(100)-oriented Si slab with a 2×1 reconstruction and every dimer atom singly terminated by Br, one impact of a neutral 75 eV Ar atom, incident along the surface normal, aim point 0.1 Å from the topmost Si, trajectory 0.77 Å from Br (2.1 Å above the top) and 0.10 Å from a top Si, T = 0 K, depth measured down from the topmost host atom (negative above) by r²SCAN molecular dynamics (remark: one trajectory, not a mean) -> projectile–nearest-atom separation at 0.7 fs 3.85 Å, projectile–nearest-atom separation at 4.1 fs 3.22 Å, projectile–nearest-atom separation at 7.5 fs 2.59 Å, projectile–nearest-atom separation at 11 fs 1.99 Å, projectile–nearest-atom separation at 14.7 fs 1.47 Å, projectile–nearest-atom separation at 17.4 fs 1.35 Å
clean TiN(100), one impact of a neutral 25 eV Cl atom, 0° (normal) incidence, 1.08 Å from N at the surface top and 1.12 Å from Ti 0.2 Å below the top, 0 K, depth below the topmost host atom, negative for positions above it by r²SCAN molecular dynamics (remark: one trajectory, not a mean) -> projectile–nearest-atom separation at 0.7 fs 3.39 Å, projectile–nearest-atom separation at 5.8 fs 2.81 Å, projectile–nearest-atom separation at 10.9 fs 2.29 Å, projectile–nearest-atom separation at 16.3 fs 1.83 Å, projectile–nearest-atom separation at 21 fs 1.57 Å, projectile–nearest-atom separation at 24.9 fs 1.67 Å
α-quartz SiO2(0001) with 9.7 geminal silanols per nm², one impact of a neutral 50 eV Ar atom, incident along the normal, aimed at a point 0.1 Å from the highest Si atom, on a line that passes 1.36 Å from O at the top and 1.42 Å from O 0.2 Å below the top, slab at 0 K, depths below the host's highest atom, negative above it by r²SCAN molecular dynamics (remark: one trajectory, not a mean) -> projectile–nearest-atom separation at 0.8 fs 3.31 Å, projectile–nearest-atom separation at 5 fs 2.73 Å, projectile–nearest-atom separation at 9.2 fs 2.21 Å, projectile–nearest-atom separation at 13.5 fs 1.82 Å, projectile–nearest-atom separation at 19 fs 1.48 Å, projectile–nearest-atom separation at 21.1 fs 1.41 Å